DFT results

Ag2Ba2HfSe5 in C2/m, neutral point defect V(Hf), hafnium-rich environment; r²SCAN+rVV10; formation enthalpy 6.0 eV
Ba6PtTi5O18 in P3m1, (10-10) surface; r²SCAN+rVV10; surface formation energy 1.4 J/m²
AuIrSe4 in P2/m; r²SCAN+rVV10; total magnetic moment per atom 0.0 μB/atom
HgZn3S4 in Pmn21, Au on Zn's site; r²SCAN, against HSE06's band edges; E_A − E_V 1.10 eV; deepest defect transition level, from the nearer of the VBM and CBM 1.10 eV